We ran MACE-MPA-0 (machine-learned potential) on carbon incorporated on the nitrogen sublattice in Ge<sub>3</sub>N<sub>4</sub> in I-43d, #220 (1 in 16) and found that its substitution energy E<sub>sub</sub> is 2.12 eV.

We ran r2SCAN meta-GGA on silicon incorporated on the phosphorus sublattice in beta-Li<sub>3</sub>PO<sub>4</sub> (1 in 4) (remark: doubtful: it includes the strain energy of another functional's geometry) and found that its substitution energy E<sub>sub</sub> is 2.22 eV.

We ran r²SCAN+rVV10 on silver incorporated on the nickel sublattice in CoNiSi<sub>4</sub> in P4/mmm, #123 (1 in 4) (remark: doubtful: it includes the strain energy of another functional's geometry) and found that its substitution energy E<sub>sub</sub> is 3.69 eV.

We ran GGA-PBE on iodine incorporated on the selenium sublattice (site 1 of 2) in Zn<sub>3</sub>S<sub>2</sub>Se in P3m1, #156 (1 in 8) and found that its substitution energy E<sub>sub</sub> is 2.10 eV.